Formula; Space group; Theory; Bulk modulus B [GPa]
hexagonal Pr7Ni3; P6_3mc; r2SCAN; 47
orthorhombic Zr3Nb2MnGe3; Pmmn; r2SCAN; 137
hexagonal NaTa3N4; P6_3/mmc; r2SCAN; 199
cubic In2Ru2O7; Fd-3m; r2SCAN; 211
hexagonal Ca2CuSbTe; P6_3/mmc; r2SCAN+rVV10; 52
ScHf9N12; C2/m; r2SCAN; 227
monoclinic K6Bi2O; C2/m; r2SCAN+rVV10; 13
hexagonal Sr2Ir3Ge3; P6_3/mcm; r2SCAN+rVV10; 89